{"formula": "ordered Sc₀.₅Al₀.₅N", "sg": "P3m1, trigonal", "xc": "PBE", "remark": "doubtful: it includes the strain energy of another functional's geometry", "formation energy per atom [eV atom⁻¹]": -1.41}
{"formula": "TaTi2NbSi8", "sg": "Amm2", "xc": "PET-OMAD-S (machine-learned potential)", "formation energy per atom [eV atom⁻¹]": -0.58}
{"formula": "InBiS", "sg": "P3m1, trigonal", "xc": "PET-OMAD-S (machine-learned potential)", "formation energy per atom [eV atom⁻¹]": -0.20}
{"formula": "RuNi2Ga", "sg": "Fm-3m", "xc": "PET-OMat-S (machine-learned potential)", "formation energy per atom [eV atom⁻¹]": 0.00}
{"formula": "BiSbO₂Se₂", "sg": "Cmmm, orthorhombic", "xc": "r2SCAN", "remark": "doubtful: it includes the strain energy of another functional's geometry", "formation energy per atom [eV atom⁻¹]": -0.48}
{"formula": "ordered W₀.₅Mo₀.₅S₂", "sg": "P6̄m2, hexagonal", "xc": "rev-vdW-DF2", "formation energy per atom [eV atom⁻¹]": -1.00}
{"formula": "V₃Sb₇", "sg": "Im3̄m, cubic", "xc": "r2SCAN", "formation energy per atom [eV atom⁻¹]": 0.02}
{"formula": "La₂CoVO₆", "sg": "P2₁/c, monoclinic", "xc": "PBE+U", "formation energy per atom [eV atom⁻¹]": -3.03}
{"formula": "Sn4CdS3Te2", "sg": "R3m", "xc": "PET-OMat-S (machine-learned potential)", "formation energy per atom [eV atom⁻¹]": -0.35}
{"formula": "ordered InP₀.₂As₀.₄Sb₀.₄", "sg": "R3m, rhombohedral", "xc": "LDA", "formation energy per atom [eV atom⁻¹]": -0.12}
{"formula": "Ru₃Co₄Ni", "sg": "Amm2, orthorhombic", "xc": "SevenNet-l3i5 (machine-learned potential)", "formation energy per atom [eV atom⁻¹]": 0.12}
{"formula": "WCu", "sg": "P4/nmm, tetragonal", "xc": "PET-OMat-S (machine-learned potential)", "formation energy per atom [eV atom⁻¹]": 0.33}
{"formula": "MnPb", "sg": "P2₁3, cubic", "xc": "PBE", "remark": "not the ground state", "formation energy per atom [eV atom⁻¹]": 0.48}
{"formula": "ordered LiTa₀.₅Nb₀.₅O₃", "sg": "R3̄, rhombohedral", "xc": "r2SCAN", "remark": "doubtful: it includes the strain energy of another functional's geometry", "formation energy per atom [eV atom⁻¹]": -2.82}
{"formula": "In₃Ga₃As₄Sb₂", "sg": "Cm, monoclinic", "xc": "r2SCAN", "remark": "doubtful: it includes the strain energy of another functional's geometry", "formation energy per atom [eV atom⁻¹]": -0.33}
{"formula": "SrPbHf2O6", "sg": "P4/mmm", "xc": "r2SCAN", "remark": "doubtful", "formation energy per atom [eV atom⁻¹]": -3.27}
{"formula": "Hf4ZrO10", "sg": "C2/m", "xc": "r2SCAN", "remark": "doubtful: it includes the strain energy of another functional's geometry", "formation energy per atom [eV atom⁻¹]": -3.82}
{"formula": "CaTiO3", "sg": "P4mm", "xc": "MACE-MPA-0 (machine-learned potential)", "formation energy per atom [eV atom⁻¹]": -3.26, "expt.": "CaTiO3 (Pnma): formation enthalpy = -1658.5 kJ/mol, or -3.4379 eV/atom (298 K)"}
{"formula": "PtRu6CuAl8", "sg": "Pmmm", "xc": "SevenNet-l3i5 (machine-learned potential)", "formation energy per atom [eV atom⁻¹]": -0.73}
{"formula": "Cu3Au-type VIr₃", "xc": "SCAN", "formation energy per atom [eV atom⁻¹]": -0.65}
{"formula": "Ti2MoGeSi5", "sg": "Cm", "xc": "PBE", "formation energy per atom [eV atom⁻¹]": -0.35}
{"formula": "Na₃TaNb₂O₉", "sg": "Cmmm, orthorhombic", "xc": "SevenNet-0 (machine-learned potential)", "formation energy per atom [eV atom⁻¹]": -2.51}
{"formula": "Pd3Bi2Te2", "sg": "R-3m", "xc": "PBE", "remark": "doubtful: it includes the strain energy of another functional's geometry", "formation energy per atom [eV atom⁻¹]": -0.23}
{"formula": "SnReTe₄", "sg": "P3m1, trigonal", "xc": "MACE-MPA-0 (machine-learned potential)", "remark": "doubtful: it includes the strain energy of another functional's geometry", "formation energy per atom [eV atom⁻¹]": 0.13}